Relaxed structures from a DFT study of these cases:
- C on O's site with added H near the interface of amorphous HfO2 on amorphous In2O3
- C on O's site near the interface of amorphous HfO2 on amorphous In2O3

They can include metastable forms and reference structures, such as a clean host or a free molecule. Learned potentials proposed many of the starting structures, and made any amorphous part.

A periodic cell (CHHf40In52O157, charge +3), relaxed in r2SCAN:
251
Lattice="11 0 0 0 11 0 0 0 26.2338" pbc="T T T"
O 7.811 3.733 0.028
O 10.914 9.52 -0.002
O 9.589 7.146 0.245
Hf 7.751 8.13 0.198
Hf 5.821 5.372 0.336
O 5.864 9.418 0.345
O 0.053 4.6 0.449
In 1.924 5.664 0.449
O 4.071 6.316 0.486
In 9.862 0.255 0.634
O 1.097 0.87 0.59
O 7.767 0.911 0.756
O 2.775 3.672 1.015
O 2.769 9.701 1.108
In 4.192 8.225 1.22
In 5.77 0.32 1.422
In 0.811 2.934 1.449
O 3.834 1.266 1.622
O 6.767 7.003 1.603
O 8.743 9.361 1.63
In 10.825 8.277 1.799
O 9.966 1.999 1.929
O 1.654 7.214 1.998
In 7.989 2.868 2.066
O 5.686 4.554 2.156
In 2.163 0.174 2.439
O 6.182 1.992 2.655
In 4.253 3.081 2.672
O 1.07 4.743 2.967
O 0.283 10.168 3.041
O 8.321 4.663 3.247
O 4.382 7.461 3.259
In 7.592 9.233 3.291
O 5.711 10.206 3.347
O 1.456 1.955 3.353
In 6.501 5.992 3.449
In 10.251 5.377 3.685
In 2.479 6.373 3.7
O 10.188 7.514 3.752
In 10.386 1.406 3.943
O 8.355 1.929 4.119
O 3.535 4.512 4.201
O 7.191 7.649 4.466
In 6.482 0.955 4.563
O 4.472 2.076 4.598
O 2.774 10.489 4.573
In 1.61 3.61 4.741
In 4.37 8.976 4.744
O 10.493 3.392 4.853
In 0.831 9.389 4.902
O 8.044 10.369 4.969
O 2.357 7.946 5.195
In 8.348 3.674 5.377
O 6.434 5.133 5.42
O 1.269 5.563 5.633
In 8.948 7.579 5.595
O 10.905 0.431 5.721
O 9.288 5.563 5.739
In 4.881 3.778 5.795
In 3.387 0.955 5.932
O 6.749 2.543 6.149
O 5.283 10.872 6.285
O 10.463 8.818 6.444
O 1.904 2.395 6.492
O 4.733 8.017 6.59
In 9.188 10.543 6.646
In 2.642 6.691 6.963
In 10.743 5.055 7.135
In 6.015 6.354 7.148
O 4.188 5.193 7.233
O 7.652 7.879 7.223
In 0.187 1.728 7.507
O 4.284 2.274 7.461
O 9.608 3.164 7.454
In 6.157 1.419 7.739
H 2.806 9.919 7.737
In 6.018 9.283 7.849
O 7.57 10.874 7.99
O 1.598 4.978 8.172
O 10.223 6.687 8.419
O 10.383 10.982 8.402
In 2.966 3.489 8.51
O 7.282 5.091 8.601
O 1.823 7.743 8.575
In 0.096 8.864 8.664
C 3.107 10.489 8.66
O 4.328 10.494 8.878
In 8.234 7.058 9.145
O 5.924 7.529 9.067
O 1.336 2.206 9.31
In 8.626 3.49 9.348
O 6.488 2.293 9.599
O 9.305 8.866 9.711
In 0.888 6.016 9.81
O 10.352 4.479 9.916
In 8.55 10.819 9.99
O 3.959 4.144 10.173
In 5.948 4.451 10.155
O 6.457 10.031 10.315
In 1.942 0.46 10.354
O 9.25 1.792 10.571
O 0.861 9.756 10.7
In 5.504 0.798 10.896
In 0.234 3.019 11.055
In 5.591 7.981 11.105
O 7.819 7.277 11.21
O 3.449 7.385 11.239
O 7.74 4.19 11.288
O 3.587 1.147 11.421
O 1.602 4.75 11.536
O 0.327 7.094 11.463
O 5.664 5.883 11.68
In 9.582 8.24 11.848
In 3.62 5.381 11.985
In 1.869 8.464 12.017
O 8.88 10.243 12.07
O 1.008 1.407 12.236
In 8.194 2.528 12.439
O 6.73 1.037 12.482
In 7.575 5.813 12.746
O 10.195 3.619 12.854
In 0.097 5.493 12.973
In 10.522 0.01 13.098
In 2.98 2.287 13.147
O 4.462 3.692 13.104
O 5.774 8.731 13.091
O 0.062 8.995 13.343
O 9.396 6.738 13.419
In 7.196 10.208 13.432
O 3.081 9.067 13.571
O 9.247 1.532 13.979
O 7.194 3.519 14.149
O 3.91 6.077 14.123
O 1.583 3.77 14.153
O 3.668 1.012 14.617
O 6.607 6.071 14.557
Hf 0.023 2.627 14.664
O 0.744 6.403 14.722
Hf 4.504 8.07 14.696
Hf 5.364 4.333 14.821
O 8.673 9.232 14.788
O 0.55 0.6 14.855
In 2.251 10.445 14.869
O 6.901 0.399 15.203
Hf 10.415 8.052 15.171
Hf 2.397 5.514 15.523
Hf 7.908 2.253 15.627
O 9.659 3.679 15.659
O 1.185 8.837 15.715
O 6.126 8.457 15.804
O 3.556 3.868 15.907
O 3.855 9.752 16.099
Hf 4.915 0.63 16.23
O 5.88 2.642 16.245
O 9.213 6.558 16.271
O 3.314 7.175 16.297
Hf 7.135 6.894 16.434
O 9.176 0.914 16.571
O 0.86 2.366 16.602
Hf 8.111 10.143 16.562
O 5.687 5.398 16.702
O 10.092 9.495 16.959
Hf 9.366 4.782 17.32
O 1.686 5.04 17.346
Hf 2.283 8.544 17.383
Hf 0.046 0.75 17.511
O 8.013 3.265 17.474
O 6.255 10.751 17.511
O 3.661 1.204 17.645
Hf 2.54 3.12 17.658
O 7.845 8.413 17.738
O 1.565 10.449 17.839
Hf 6.216 4.029 18.006
O 0.656 7.499 18.092
O 7.635 5.657 18.238
O 4.367 3.492 18.538
O 10.585 4.477 18.805
Hf 9.96 8.636 18.842
O 8.488 10.418 18.842
O 1.477 1.682 18.982
O 10.058 1.598 19.079
O 3.163 9.069 19.195
Hf 6.579 9.696 19.154
O 5.839 7.86 19.337
Hf 2.93 0.171 19.386
Hf 1.198 5.844 19.353
O 3.135 6.296 19.52
O 2.115 3.912 19.632
O 9.044 7.226 19.901
O 4.967 10.732 19.926
O 6.128 4.481 20.076
Hf 0.23 2.96 20.164
Hf 7.147 6.418 20.205
O 10.548 9.946 20.227
Hf 8.927 0.63 20.472
Hf 4.094 3.694 20.522
Hf 4.029 7.683 20.471
O 7.21 1.826 20.618
O 0.492 7.449 20.598
O 3.687 1.725 20.782
O 7.196 10.271 21.085
O 0.29 4.933 21.191
O 1.949 10.781 21.224
O 8.433 5.155 21.281
O 9.58 2.515 21.381
Hf 5.624 0.808 21.537
O 5.486 6.676 21.468
Hf 0.875 9.114 21.707
Hf 9.91 6.548 21.83
Hf 7.46 3.518 21.858
O 1.097 2.488 22.011
O 3.202 4.738 21.979
O 7.812 7.615 22.003
O 2.801 8.101 22.006
O 5.378 2.88 22.16
O 9.355 0.14 22.401
O 10.043 8.542 22.616
Hf 2.486 1.087 22.833
O 4.285 10.943 22.751
Hf 8.081 9.569 22.901
Hf 1.337 4.466 23.017
O 6.467 4.82 23.195
O 0.721 6.504 23.169
Hf 10.251 1.82 23.316
Hf 6.452 6.845 23.344
O 6.819 0.36 23.563
O 8.222 2.829 23.558
Hf 4.457 4.413 23.619
O 6.194 8.871 23.666
O 3.012 2.841 23.824
O 1.2 9.077 23.796
O 0.839 0.631 23.867
O 9.309 6.286 23.89
O 4.537 6.472 23.881
O 10.788 3.685 24.034
Hf 2.645 7.342 23.961
O 2.52 5.244 24.521
Hf 5.059 10.331 24.541
Hf 10.518 7.888 24.653
O 8.647 9.025 24.796
O 3.177 0.449 24.868
O 3.561 8.911 24.964
O 9.379 1.179 25.053
Hf 7.441 1.791 25.111
O 6.929 6.589 25.35
In 9.461 4.795 25.368
O 5.056 3.841 25.486
Hf 1.792 10.133 25.528
O 5.516 1.101 25.634
O 1.325 7.395 25.592
In 3.589 2.245 25.88

A periodic cell (CHHf40In52O157, charge +4, net moment 1 μB), relaxed in r2SCAN:
251
Lattice="11 0 0 0 11 0 0 0 26.2338" pbc="T T T"
Hf 7.694 8.272 0.149
Hf 5.378 5.596 0.154
O 5.851 9.576 0.228
O 9.502 7.241 0.257
O 1.094 0.916 0.531
O 10.899 4.671 0.511
In 9.819 0.269 0.606
O 3.77 6.619 0.613
O 7.731 0.943 0.733
In 1.716 5.811 0.718
O 2.691 3.785 0.964
O 2.803 9.759 1.101
In 5.721 0.469 1.331
In 0.765 2.939 1.316
In 4.354 8.438 1.476
O 3.784 1.389 1.555
O 8.664 9.459 1.617
O 6.503 7.524 1.783
In 10.622 8.406 1.839
O 9.933 2.038 1.851
In 7.97 2.921 1.962
O 5.532 4.802 1.986
O 1.409 7.421 2.198
In 2.138 0.234 2.388
O 6.122 2.173 2.573
In 4.196 3.238 2.573
O 1.061 4.906 2.909
O 0.159 10.307 3.026
O 8.195 4.731 3.142
In 7.355 9.162 3.188
O 5.551 10.273 3.16
O 1.402 2.03 3.273
In 6.427 6.046 3.386
In 10.14 5.402 3.512
O 4.195 7.62 3.475
O 9.817 7.49 3.643
In 2.362 6.549 3.81
In 10.338 1.462 3.859
O 8.306 1.991 4.051
O 3.504 4.628 4.178
In 6.371 1.02 4.432
O 4.374 2.158 4.467
O 2.641 10.56 4.493
In 1.579 3.683 4.622
O 6.89 7.704 4.572
O 10.448 3.501 4.711
O 7.833 10.415 4.813
In 4.327 9.124 4.942
In 0.745 9.549 4.879
In 8.279 3.682 5.343
O 6.437 5.131 5.384
In 8.731 7.54 5.513
O 2.21 8.116 5.456
O 1.312 5.612 5.627
O 10.756 0.472 5.682
In 4.872 3.798 5.714
O 9.241 5.566 5.723
In 3.257 1.065 5.803
O 6.686 2.462 6.119
O 5.056 10.879 6.068
O 10.204 8.876 6.239
O 1.757 2.465 6.422
In 8.92 10.652 6.495
O 4.643 8.053 6.805
In 2.737 6.657 6.936
In 10.752 5.014 7.022
In 6.034 6.384 7.127
O 4.231 5.195 7.23
O 4.184 2.391 7.296
O 7.636 7.844 7.315
O 9.593 3.142 7.356
In 0.122 1.674 7.477
In 5.923 1.319 7.693
O 7.402 10.804 7.972
H 2.58 9.454 8.143
O 1.607 5.082 8.155
In 5.842 9.272 8.24
In 10.739 8.776 8.265
O 10.165 10.957 8.301
In 2.974 3.585 8.438
O 10.301 6.641 8.418
O 7.331 5.053 8.575
O 4.506 0.016 8.92
O 2.153 7.598 8.86
C 2.034 8.893 8.919
In 8.204 6.971 9.189
O 5.895 7.369 9.183
O 1.454 2.005 9.251
In 8.61 3.351 9.279
O 6.554 2.288 9.489
O 10.461 4.164 9.795
O 9.365 8.786 9.775
In 2.698 0.502 9.873
In 0.761 5.796 9.897
In 8.564 10.749 9.971
In 5.991 4.401 10.124
O 1.939 9.521 10.114
O 3.991 4.028 10.16
O 6.523 9.847 10.356
O 9.29 1.693 10.562
In 5.6 0.732 10.773
In 0.248 2.768 11.12
O 7.812 4.123 11.227
In 5.647 7.802 11.231
O 7.883 7.131 11.259
O 3.515 7.244 11.334
O 0.388 7.076 11.441
O 3.685 1.019 11.541
O 1.606 4.627 11.542
O 5.718 5.713 11.757
In 9.597 8.163 11.903
In 3.649 5.24 12.011
In 1.975 8.304 12.149
O 8.911 10.174 12.066
O 6.769 0.988 12.393
In 8.226 2.477 12.412
O 0.965 1.519 12.693
O 10.163 3.607 12.823
In 7.667 5.641 12.807
In 0.176 5.403 13.044
O 5.814 8.651 13.128
In 2.981 2.198 13.171
O 4.436 3.609 13.153
O 0.221 8.977 13.242
In 7.16 10.179 13.385
O 9.473 6.687 13.466
O 3.167 9.046 13.622
In 10.279 10.799 13.554
O 9.239 1.535 14.009
O 7.21 3.479 14.11
O 1.547 3.899 14.223
O 3.987 6.04 14.179
Hf 0.094 2.578 14.619
O 6.69 6.005 14.6
O 3.636 0.972 14.68
O 0.833 6.442 14.715
O 8.865 9.355 14.672
Hf 5.384 4.302 14.841
Hf 4.561 8.055 14.786
In 2.262 10.399 14.911
O 0.496 0.501 15.132
O 6.911 0.343 15.167
Hf 10.466 7.963 15.228
Hf 7.942 2.209 15.63
O 9.68 3.623 15.629
Hf 2.448 5.489 15.56
O 1.22 8.785 15.743
O 6.293 8.456 15.758
O 3.581 3.829 15.918
O 3.916 9.708 16.125
O 5.913 2.606 16.236
Hf 4.935 0.613 16.253
O 9.248 6.515 16.282
O 3.38 7.164 16.351
Hf 7.173 6.818 16.477
O 9.159 0.824 16.578
O 0.895 2.413 16.587
Hf 8.094 10.063 16.556
O 5.704 5.352 16.73
O 10.046 9.309 16.925
Hf 9.406 4.709 17.312
Hf 0.105 0.752 17.445
O 1.738 5.039 17.378
Hf 2.307 8.497 17.446
O 8.046 3.212 17.476
O 6.278 10.716 17.502
O 3.671 1.168 17.654
Hf 2.567 3.098 17.671
O 7.8 8.342 17.781
O 1.564 10.399 17.849
Hf 6.256 3.986 18.035
O 0.68 7.463 18.129
O 7.676 5.598 18.254
O 4.402 3.45 18.542
O 10.618 4.441 18.799
O 8.5 10.354 18.806
Hf 9.961 8.594 18.864
O 10.078 1.564 19.032
O 1.492 1.653 18.951
Hf 6.572 9.653 19.156
O 3.16 9.017 19.265
Hf 2.935 0.132 19.406
Hf 1.218 5.814 19.394
O 5.821 7.823 19.429
O 2.132 3.874 19.639
O 3.159 6.257 19.575
O 9.066 7.17 19.907
O 4.972 10.721 19.898
Hf 0.241 2.921 20.149
O 6.129 4.484 20.087
Hf 7.144 6.403 20.243
O 10.538 9.907 20.243
Hf 8.938 0.604 20.419
Hf 4.091 3.666 20.518
O 7.208 1.801 20.565
O 0.51 7.423 20.646
Hf 4.032 7.623 20.578
O 3.664 1.698 20.784
O 7.201 10.243 21.046
O 0.301 4.914 21.19
O 1.942 10.738 21.221
O 9.582 2.49 21.331
O 8.427 5.136 21.314
Hf 5.632 0.779 21.527
O 5.494 6.629 21.61
Hf 0.868 9.087 21.746
Hf 7.465 3.476 21.826
Hf 9.899 6.532 21.847
O 1.084 2.461 22.005
O 3.211 4.742 21.963
O 7.808 7.613 21.971
O 5.38 2.858 22.134
O 2.784 7.999 22.106
O 9.346 0.125 22.354
O 10.024 8.529 22.633
O 4.268 10.898 22.699
Hf 2.493 1.062 22.809
Hf 8.061 9.569 22.87
Hf 1.324 4.453 23.034
O 6.502 4.747 23.247
Hf 10.254 1.778 23.278
O 0.558 6.43 23.272
Hf 6.623 6.757 23.434
O 6.788 0.316 23.47
O 8.251 2.766 23.488
Hf 4.46 4.402 23.576
O 6.232 8.793 23.72
O 0.84 0.571 23.823
O 2.991 2.842 23.789
O 1.174 9.009 23.835
O 9.068 6.323 23.892
O 10.782 3.646 24.052
Hf 2.658 7.312 24.086
O 4.683 6.386 24.19
O 2.533 5.251 24.467
Hf 5.06 10.319 24.513
Hf 10.475 7.898 24.685
O 3.172 0.453 24.833
O 8.645 9.103 24.791
O 3.546 8.937 24.923
O 9.369 1.108 24.995
Hf 7.452 1.792 25.07
In 9.403 4.774 25.295
O 5.497 1.176 25.522
O 4.944 3.886 25.497
O 6.91 6.593 25.542
Hf 1.799 10.133 25.516
O 1.263 7.371 25.637
In 3.516 2.278 25.831
O 7.889 3.591 26.139
O 10.911 9.556 26.228

A periodic cell (CHHf40In52O157, charge +4, net moment 1 μB), relaxed in r2SCAN:
251
Lattice="11 0 0 0 11 0 0 0 26.2338" pbc="T T T"
O 7.814 3.711 0.025
Hf 7.749 8.117 0.21
Hf 5.815 5.365 0.342
O 9.588 7.139 0.252
O 5.863 9.403 0.337
O 0.049 4.587 0.448
In 1.918 5.649 0.449
O 4.065 6.304 0.473
In 9.856 0.242 0.641
O 1.091 0.86 0.586
O 7.763 0.9 0.756
O 2.77 3.661 1.011
O 2.758 9.692 1.108
In 4.18 8.216 1.201
In 5.764 0.307 1.414
In 0.806 2.922 1.445
O 3.829 1.254 1.612
O 6.761 6.981 1.6
O 8.733 9.35 1.642
In 10.819 8.267 1.798
O 9.962 1.989 1.929
O 1.646 7.202 1.99
In 7.983 2.846 2.067
O 5.671 4.539 2.156
In 2.154 0.166 2.437
O 6.171 1.978 2.654
In 4.241 3.066 2.671
O 1.057 4.731 2.966
O 0.26 10.17 3.034
O 8.31 4.639 3.245
O 4.365 7.441 3.238
In 7.572 9.228 3.297
O 5.689 10.192 3.334
O 1.453 1.946 3.352
In 6.49 5.969 3.449
In 10.236 5.362 3.678
In 2.465 6.355 3.689
O 10.205 7.508 3.762
In 10.384 1.392 3.94
O 8.345 1.895 4.121
O 3.524 4.494 4.204
O 7.191 7.624 4.45
In 6.457 0.941 4.558
O 4.456 2.051 4.598
O 2.74 10.476 4.565
In 1.597 3.598 4.741
In 4.323 8.961 4.705
O 10.48 3.374 4.859
In 0.794 9.363 4.888
O 7.972 10.334 5.017
O 2.328 7.932 5.18
In 8.333 3.647 5.373
O 6.424 5.098 5.42
O 1.258 5.551 5.631
In 8.943 7.561 5.583
O 10.876 0.418 5.726
O 9.271 5.544 5.724
In 4.866 3.75 5.794
In 3.352 0.938 5.924
O 6.736 2.506 6.157
O 5.238 10.828 6.262
O 10.435 8.814 6.449
O 1.885 2.384 6.495
O 4.701 7.948 6.532
In 9.155 10.54 6.659
In 2.627 6.673 6.949
In 10.724 5.049 7.12
O 4.171 5.16 7.244
In 6.002 6.313 7.15
O 7.631 7.841 7.192
In 0.162 1.724 7.503
O 4.261 2.239 7.461
O 9.588 3.166 7.466
In 5.996 9.25 7.684
In 6.13 1.395 7.753
H 2.921 9.815 7.876
O 7.507 10.824 8.031
O 1.571 4.956 8.169
O 10.187 6.675 8.417
O 10.339 10.985 8.404
In 2.952 3.479 8.502
O 7.252 5.107 8.617
O 1.795 7.724 8.564
In 0.074 8.856 8.651
C 3.23 10.462 8.738
O 4.46 10.522 8.916
O 5.914 7.612 9.048
In 8.198 7.079 9.141
O 1.329 2.177 9.311
In 8.61 3.5 9.358
O 6.489 2.303 9.596
O 9.286 8.87 9.707
In 0.857 6.01 9.793
O 10.332 4.476 9.952
In 8.529 10.824 10.009
O 3.94 4.124 10.177
In 5.926 4.444 10.162
In 1.974 0.449 10.354
O 9.236 1.802 10.584
O 6.498 10.065 10.596
O 0.847 9.774 10.7
In 5.513 0.861 10.94
In 0.231 2.995 11.046
In 5.572 8.029 11.097
O 7.791 7.298 11.216
O 7.715 4.206 11.306
O 3.435 7.417 11.27
O 3.585 1.155 11.45
O 0.296 7.096 11.446
O 1.595 4.754 11.524
O 5.633 5.913 11.65
In 9.558 8.254 11.827
In 3.605 5.389 11.974
In 1.83 8.466 12.021
O 8.89 10.267 12.083
O 1.01 1.416 12.267
In 8.209 2.558 12.458
O 6.697 1.133 12.558
In 7.523 5.835 12.739
O 10.198 3.613 12.859
In 0.087 5.489 12.931
In 10.535 0.006 13.099
O 4.477 3.697 13.097
O 5.706 8.731 13.126
In 2.991 2.296 13.156
O 0.02 8.976 13.343
In 7.141 10.227 13.347
O 9.369 6.721 13.405
O 2.964 9.008 13.661
O 9.256 1.529 13.987
O 1.586 3.783 14.148
O 3.88 6.046 14.128
O 7.213 3.537 14.2
O 6.543 6.093 14.547
O 3.694 1.004 14.617
Hf 0.027 2.626 14.647
O 0.719 6.407 14.693
Hf 4.477 8.015 14.678
Hf 5.355 4.314 14.831
O 8.558 9.148 14.751
O 0.546 0.597 14.875
In 2.249 10.48 14.9
Hf 10.27 7.938 15.091
O 6.911 0.364 15.196
Hf 2.357 5.484 15.506
Hf 7.916 2.222 15.627
O 9.674 3.637 15.681
O 1.024 8.869 15.782
O 3.552 3.856 15.91
O 6.004 8.402 15.888
Hf 4.922 0.622 16.244
O 9.157 6.481 16.222
O 3.775 9.755 16.162
O 5.879 2.603 16.254
O 3.202 7.194 16.258
Hf 7.088 6.869 16.444
Hf 8.107 10.12 16.521
O 9.215 0.848 16.562
O 0.898 2.388 16.591
O 5.673 5.36 16.715
O 10.099 9.261 16.848
Hf 9.354 4.751 17.33
O 1.688 5.033 17.347
Hf 2.323 8.556 17.447
Hf 0.077 0.826 17.526
O 8.018 3.221 17.483
O 6.287 10.743 17.503
O 3.653 1.184 17.651
Hf 2.562 3.136 17.671
O 7.854 8.4 17.693
O 1.486 10.422 17.882
Hf 6.229 3.998 18.021
O 0.698 7.493 18.116
O 7.63 5.634 18.242
O 4.387 3.458 18.553
O 10.594 4.484 18.806
O 8.569 10.375 18.799
Hf 10.023 8.608 18.882
O 1.492 1.7 18.986
O 10.062 1.628 19.076
Hf 6.626 9.681 19.142
O 3.193 9.093 19.202
O 5.867 7.857 19.332
Hf 2.952 0.185 19.412
Hf 1.215 5.843 19.358
O 3.141 6.351 19.483
O 2.142 3.927 19.639
O 9.037 7.242 19.889
O 5.004 10.717 19.926
O 6.138 4.463 20.085
Hf 0.241 2.975 20.181
Hf 7.153 6.402 20.218
O 10.556 9.951 20.262
Hf 8.96 0.608 20.469
Hf 4.118 3.669 20.539
Hf 4.053 7.691 20.485
O 7.234 1.808 20.614
O 0.467 7.465 20.587
O 3.697 1.704 20.788
O 7.251 10.252 21.057
O 0.305 4.934 21.191
O 1.956 10.775 21.227
O 8.457 5.139 21.265
O 9.598 2.501 21.388
O 5.493 6.67 21.463
Hf 5.661 0.784 21.552
Hf 0.883 9.113 21.73
Hf 9.914 6.541 21.844
Hf 7.48 3.502 21.854
O 1.117 2.487 22.009
O 3.223 4.733 21.974
O 7.825 7.588 22.007
O 2.801 8.092 22.002
O 5.396 2.854 22.161
O 9.363 0.135 22.407
O 10.045 8.534 22.628
O 4.288 10.927 22.743
Hf 2.5 1.08 22.838
Hf 8.094 9.559 22.904
Hf 1.351 4.458 23.02
O 6.474 4.815 23.174
O 0.73 6.501 23.157
Hf 10.259 1.809 23.325
Hf 6.46 6.837 23.355
O 6.819 0.354 23.532
O 8.233 2.827 23.561
Hf 4.47 4.407 23.621
O 6.194 8.867 23.638
O 3.023 2.837 23.82
O 1.205 9.069 23.806
O 0.848 0.622 23.865
O 9.319 6.271 23.895
O 4.543 6.466 23.877
O 10.801 3.677 24.031
Hf 2.647 7.333 23.967
O 2.529 5.237 24.517
Hf 5.059 10.317 24.535
Hf 10.518 7.879 24.665
O 8.636 9.009 24.798
O 3.183 0.442 24.865
O 3.563 8.902 24.97
O 9.378 1.165 25.055
Hf 7.444 1.79 25.114
In 9.461 4.774 25.365
O 6.932 6.575 25.35
O 5.068 3.829 25.483
Hf 1.788 10.137 25.532
O 5.524 1.085 25.621
O 1.322 7.375 25.589
In 3.596 2.239 25.878
O 10.909 9.51 26.229

A periodic cell (CHHf40In52O157, charge +4, net moment 1 μB), relaxed in r2SCAN:
251
Lattice="11 0 0 0 11 0 0 0 26.2338" pbc="T T T"
O 7.81 3.751 0.03
O 10.914 9.524 -0.001
O 9.593 7.151 0.247
Hf 7.748 8.129 0.206
Hf 5.856 5.359 0.334
O 5.873 9.408 0.345
O 0.06 4.593 0.447
In 1.934 5.65 0.427
O 4.091 6.292 0.451
In 9.854 0.258 0.626
O 1.098 0.867 0.588
O 7.765 0.922 0.748
O 2.781 3.667 1.008
O 2.763 9.698 1.117
In 4.177 8.209 1.163
In 5.772 0.313 1.418
In 0.816 2.929 1.447
O 3.836 1.261 1.617
O 6.795 6.959 1.584
O 8.741 9.365 1.641
In 10.832 8.273 1.793
O 9.972 1.993 1.929
O 1.661 7.201 1.969
In 7.993 2.847 2.065
O 5.682 4.538 2.151
In 2.165 0.174 2.444
O 6.18 1.982 2.661
In 4.251 3.073 2.673
O 1.073 4.727 2.965
O 0.279 10.17 3.042
O 8.326 4.634 3.245
O 4.382 7.437 3.204
In 7.595 9.249 3.305
O 5.706 10.2 3.34
O 1.465 1.95 3.354
In 6.505 5.971 3.439
In 10.253 5.358 3.673
In 2.482 6.352 3.665
O 10.229 7.505 3.751
In 10.398 1.387 3.939
O 8.359 1.882 4.121
O 3.534 4.502 4.207
O 7.218 7.626 4.429
In 6.467 0.949 4.562
O 4.46 2.064 4.601
O 2.761 10.478 4.577
In 1.61 3.598 4.745
In 4.333 8.95 4.669
O 10.493 3.368 4.854
In 0.822 9.367 4.894
O 7.973 10.321 5.054
O 2.353 7.922 5.16
In 8.353 3.648 5.366
O 6.439 5.107 5.409
O 1.259 5.55 5.623
In 8.972 7.565 5.56
O 10.892 0.419 5.727
O 9.29 5.548 5.715
In 4.881 3.761 5.795
In 3.37 0.946 5.933
O 6.749 2.524 6.148
O 5.275 10.865 6.259
O 10.464 8.81 6.45
O 1.897 2.383 6.505
O 4.748 7.963 6.493
In 9.182 10.537 6.676
In 2.641 6.647 6.927
In 10.736 5.057 7.12
In 6.032 6.325 7.136
O 4.202 5.175 7.247
O 7.674 7.847 7.173
In 0.167 1.739 7.506
O 4.281 2.247 7.467
O 9.596 3.179 7.46
In 6.055 9.261 7.609
In 6.162 1.407 7.744
H 3.078 9.639 7.918
O 7.53 10.831 8.066
O 1.589 4.929 8.155
O 10.362 0 8.406
O 10.202 6.66 8.437
In 2.967 3.465 8.522
O 1.816 7.685 8.532
O 7.277 5.132 8.605
In 0.102 8.828 8.64
C 3.344 10.396 8.691
O 4.57 10.521 8.89
O 5.954 7.659 9.025
In 8.214 7.103 9.138
O 1.337 2.157 9.34
In 8.648 3.533 9.366
O 6.51 2.337 9.573
O 9.309 8.891 9.695
In 0.894 5.976 9.798
O 10.402 4.428 9.963
In 8.586 10.854 10.029
In 5.946 4.47 10.143
In 2.027 0.395 10.229
O 3.966 4.104 10.188
O 9.246 1.833 10.588
O 0.923 9.736 10.576
O 6.501 10.108 10.747
In 5.498 0.937 10.893
In 0.248 2.943 11.117
In 5.564 8.034 11.072
O 7.813 7.327 11.206
O 3.441 7.409 11.206
O 7.732 4.243 11.292
O 3.548 1.137 11.399
O 0.314 7.095 11.426
O 1.627 4.756 11.532
O 5.649 5.928 11.633
In 9.59 8.28 11.814
In 3.624 5.407 11.979
In 1.851 8.477 11.971
O 8.895 10.289 12.084
O 6.647 1.238 12.533
In 8.219 2.595 12.454
O 1.008 1.603 12.602
In 7.545 5.875 12.72
O 10.158 3.673 12.872
In 0.125 5.506 12.939
In 2.985 2.314 13.114
O 4.476 3.701 13.091
O 5.726 8.667 13.114
In 7.025 10.274 13.182
O 0.091 8.943 13.316
O 9.393 6.757 13.402
O 3.028 9.042 13.571
In 10.163 10.769 13.668
O 9.222 1.58 14.017
O 3.888 6.085 14.117
O 7.21 3.503 14.218
O 1.572 3.925 14.175
O 6.563 6.039 14.536
O 3.636 1.012 14.599
Hf 0.095 2.633 14.566
O 0.732 6.408 14.734
Hf 4.47 8.063 14.687
O 8.735 9.351 14.65
Hf 5.371 4.279 14.824
In 2.195 10.461 14.786
O 6.86 0.334 15.137
O 0.481 0.585 15.096
Hf 10.343 7.882 15.118
Hf 2.397 5.487 15.506
Hf 7.919 2.196 15.637
O 9.689 3.571 15.683
O 6.135 8.43 15.787
O 0.997 8.932 15.757
O 3.57 3.845 15.897
O 3.774 9.758 16.078
Hf 4.889 0.626 16.203
O 9.113 6.42 16.167
O 5.875 2.579 16.258
O 3.253 7.211 16.27
Hf 7.078 6.798 16.41
Hf 8.01 10.071 16.479
O 9.17 0.75 16.568
O 0.946 2.481 16.555
O 5.667 5.325 16.713
O 9.855 8.992 16.92
Hf 9.363 4.717 17.3
Hf 2.261 8.598 17.339
O 1.766 5.068 17.372
Hf 0.091 0.909 17.458
O 8.024 3.196 17.492
O 6.249 10.741 17.495
O 3.609 1.139 17.628
Hf 2.58 3.152 17.665
O 7.777 8.367 17.657
Hf 6.243 3.98 18.035
O 1.291 10.393 17.982
O 0.725 7.475 18.09
O 7.639 5.619 18.236
O 4.413 3.408 18.558
O 10.623 4.497 18.771
O 8.556 10.332 18.826
O 10.049 1.649 19.046
O 1.489 1.731 18.957
Hf 10.132 8.64 18.981
O 3.167 9.112 19.119
Hf 6.609 9.715 19.159
Hf 1.252 5.857 19.34
O 5.878 7.878 19.286
Hf 2.918 0.191 19.406
O 2.154 3.934 19.642
O 3.173 6.334 19.554
O 9.039 7.293 19.88
O 4.973 10.696 19.955
O 6.13 4.495 20.087
Hf 0.235 2.997 20.157
Hf 7.157 6.43 20.203
Hf 4.049 7.761 20.448
O 10.537 10.021 20.367
Hf 8.963 0.62 20.457
Hf 4.115 3.684 20.534
O 0.46 7.544 20.55
O 7.221 1.83 20.597
O 3.695 1.714 20.783
O 7.229 10.282 21.077
O 0.306 4.975 21.165
O 8.464 5.168 21.247
O 1.963 10.796 21.23
O 9.597 2.527 21.369
O 5.501 6.752 21.436
Hf 5.653 0.805 21.555
Hf 7.478 3.527 21.834
Hf 9.914 6.574 21.839
Hf 0.895 9.151 21.767
O 1.115 2.518 21.996
O 3.222 4.74 21.977
O 7.84 7.61 22.009
O 2.813 8.137 21.991
O 5.393 2.874 22.16
O 9.322 0.187 22.423
O 10.049 8.565 22.647
Hf 2.498 1.111 22.836
O 4.284 10.953 22.753
Hf 8.096 9.589 22.91
Hf 1.349 4.488 22.996
O 6.466 4.853 23.136
O 0.753 6.545 23.115
Hf 10.255 1.843 23.313
Hf 6.445 6.872 23.336
O 6.809 0.385 23.547
O 8.221 2.86 23.551
Hf 4.471 4.425 23.613
O 6.198 8.898 23.642
O 0.838 0.645 23.845
O 3.027 2.853 23.825
O 1.219 9.095 23.823
O 9.35 6.291 23.89
O 4.534 6.488 23.85
O 10.8 3.714 24.015
Hf 2.65 7.354 23.954
O 2.525 5.256 24.504
Hf 5.059 10.341 24.537
Hf 10.52 7.904 24.669
O 8.641 9.039 24.808
O 3.177 0.46 24.868
O 3.572 8.911 24.986
O 9.381 1.218 25.058
Hf 7.438 1.818 25.104
O 6.933 6.599 25.328
In 9.473 4.799 25.368
O 5.092 3.831 25.464
Hf 1.797 10.156 25.55
O 5.522 1.098 25.633
O 1.322 7.378 25.578
In 3.609 2.254 25.877
